Calculated properties

Calculations on a nearest-neighbor Zn(Ga)–H(i) pair in CuAu-I ordered In0.5Ga0.5As (In and Ga in alternate (001) planes (the real alloy is mostly random), charge 0, Cs symmetry, local vibrational mode: the 2nd highest of 3, a bend or wag of H across its bond to As) with PBEsol at r2SCAN's lattice yield a harmonic frequency calculated in the 64-atom host supercell with one k-point of 512 cm^-1.
Calculations on the band of the Si-O stretch of O bonded to Mo and Si (mixed with the Mo-O stretch of O bonded to Mo and Si; one mode per cell) at the reacting site after the step O-MoCl4* + H2O → O-MoCl3(OH)* + HCl (earlier: MoCl5 binds at O-H and loses Cl as HCl) on (101)-oriented alpha-cristobalite SiO2 with 4.9 Q3 Si-OH surface sites per nm² (lateral cell size 1.6 nm²) with PBEsol (remark: such values missed their lab check in r2SCAN+rVV10; the product may have lower forms) yield a vibrational frequency in the harmonic approximation of 956 cm^-1.
With r2SCAN+rVV10, we obtain for a loss peak (mostly the O-H stretch of OH bonded to two Hf) in the infrared difference spectrum (after less before, reacting groups only, field normal to the surface, 20 cm-1 line width) of the step O-H* + O-MoO2Cl* → (O)2MoO2* + HCl (earlier: MoO2Cl2 binds at O-H and loses Cl as HCl) on hydroxylated monoclinic HfO2(001), with 7.6 bridging OH per nm² (1.1 nm² cell) (remark: such values missed their lab check in r2SCAN+rVV10; the product may have lower forms) a vibrational frequency in the harmonic approximation of 3831 cm^-1.
With r2SCAN+rVV10, we obtain for the band of the bend of CH bonded to two C and Ru (mixed with the C-C stretch of CH bonded to two C and Ru; the highest in wavenumber of 6 such; 2 modes per cell) at the reacting site after the step RuCp2 → Ru(C5H5)* + C5H5* on pristine Ta(110) slab (lateral cell size 1.2 nm²) (remark: such values missed their lab check in r2SCAN+rVV10; the product may have lower forms) an intensity-weighted mean harmonic frequency of 1445 cm^-1 and a vibrational wavenumber in the harmonic approximation with hydrogen exchanged for deuterium of 1327 cm^-1.
Calculations on the band of the scissor of NH2 bonded to Si (3 modes per cell) at the reacting site before the step N-H* + SiPh(OMe)3 → N-SiPh(OMe)2* + MeOH on β-Si3N4(0001) with surface densities of 6.0 nm⁻² for NH2 and 6.0 nm⁻² for NH (lateral cell size 1.5 nm²) with PBEsol (remark: such values missed their lab check in r2SCAN+rVV10) yield an intensity-weighted mean harmonic frequency of 1442 cm^-1.
With r2SCAN+rVV10, we obtain for a gain peak (mostly the antisymmetric C-H stretch of CH3 bonded to N; the higher in wavenumber of 2 such) in the infrared difference spectrum (after less before, reacting groups only, field normal to the surface, 20 cm-1 line width) of the step SiMe3* → SiMe2* + Me* (earlier: SiMe3(NMe2) dissociates at its bond to NMe2) on pristine Al(111) slab (lateral cell size 1.1 nm²) (remark: such values missed their lab check in r2SCAN+rVV10; the product may have lower forms) a vibrational frequency in the harmonic approximation of 3091 cm^-1.
Calculations on the band of the rock of AsH2 bonded to Ge (mixed with the wag of AsH2 bonded to Ge; one mode per cell) at the reacting site after the step AsH3(g) → AsH2* + H* (at two bonded surface atoms (bare Ge and bare Ge)) on (110)-oriented silicon with hydrogen surface termination outside the reaction site (lateral cell size 1.3 nm²) with rev-vdW-DF2 (remark: the product may have lower forms) yield a vibrational frequency in the harmonic approximation of 593 cm^-1.
With PBEsol, we obtain for the band of the in-plane vibration of H bonded to three Mo (mixed with the up-and-down vibration of H bonded to three Mo; the higher in wavenumber of 2 such; one mode per cell) at the reacting site after the step NH3 → NH2* + H* (NH3 dissociates at a bond to H) on O-covered Mo(110) (2×1, 0.5 ML, threefold hollows) (lateral cell size 1.1 nm²) (remark: such values missed their lab check in r2SCAN+rVV10; the product may have lower forms) a vibrational frequency in the harmonic approximation of 837 cm^-1.